At the GGA-PBEsol level, MoN2Ta (space group P-3m1, No. 164) shows an average volume per atom of 10.2 A^3/atom.
According to LDA, BeCs4P2 (space group R-3m, No. 166) has an average volume per atom of 36.5 A^3/atom.